Simulation summary

evGW0 from PBE predicts that LiBeP in P4/nmm has a least direct gap by evGW0 of 2.58 eV. evGW0 from r2SCAN gives MgBe3O4 in Pmn21 a least direct gap by evGW0 of 9.64 eV. evGW0 from PBE predicts that CaZn2As2 in P-3m1 has a least direct gap by evGW0 of 1.42 eV. evGW0 from r2SCAN predicts that rock-salt MgS in Fm-3m has a least direct gap by evGW0 of 5.93 eV. evGW0 from PBE gives half-Heusler LiMgSb in F-43m a least direct gap by evGW0 of 2.73 eV. evGW0 from r2SCAN predicts that RbLiWO4 in Cc has a least direct gap by evGW0 of 7.79 eV. evGW0 from PBE gives TlTaKrCl6 in F-43m a least direct gap by evGW0 of 5.26 eV. evGW0 from PBE predicts that Ca3AsCl3 in Pm-3m has a least direct gap by evGW0 of 4.05 eV.